DFT results

- amorphous HfO2 with 7.5 S-for-O substitutions per nm² on its originally clean surface, lateral cell area of 1.20 nm²: HSE06//r2SCAN+rVV10 (remark: a rebuilt layer, which a real surface needn't reach; one patch of a glass that a learned potential made; the slab may be too thin) shift of the vacuum level from the unmodified surface, relative to the potential deep in the slab 1.12 eV
- rearranged bare β-Si3N4(0001) after 3-for-1 replacement of nitrogen by chlorine (1.3 N replaced per nm²), lateral cell area of 1.50 nm²: HSE06//r2SCAN+rVV10 (remark: a rebuilt layer, which a real surface needn't reach) shift of the vacuum level from the unmodified surface, relative to the potential deep in the slab 0.32 eV
- mixed H/I-terminated Si(100)-(2×1), made from the one-H-per-dimer-atom surface by replacing 6.8 H per nm² with I, lateral cell area of 1.18 nm²: HSE06//r2SCAN+rVV10 (remark: r2SCAN+rVV10 missed its lab check on level shifts) shift of the vacuum level from the unmodified surface, relative to the potential deep in the slab 0.56 eV
- AlN(10-10), with one F on each top Al and one H on each top N, after replacing 4.3 N per nm² by 3 F each, lateral cell area of 0.93 nm²: rev-vdW-DF2//r2SCAN+rVV10 (remark: a rebuilt layer, which a real surface needn't reach) shift of the vacuum level from the unmodified surface, relative to the potential deep in the slab -2.02 eV